Simulation summary

interstitial H atom in the vicinity of the a-La2O3/a-HfO2 interface, on the a-La2O3 side, 1.2 Å from interface 1, bonds: 1 O at charge +1, 3 La at charge -1 by HISS (remark: one site in one model; shallow levels aren't counted; includes a wider rearrangement of the stack) -> preferred charge state for a Fermi level at the valence band top of amorphous La2O3 1 e, equilibrium defect charge in the n-type limit, E_F = E_C of amorphous La2O3 -1 e
interstitial O atom in the vicinity of the a-La2O3/a-SiO2 interface, distance to interface 1 = 3.3 Å, in a-La2O3, local coordination 3 La + 1 O at q = 0, 4 La at q = -2 by TASK (remark: one site in one model; shallow levels aren't counted; the defect moves or rebonds away from this site) -> preferred charge state for a Fermi level at the valence band top of amorphous La2O3 0.00 e, equilibrium defect charge in the n-type limit, E_F = E_C of amorphous La2O3 -2 e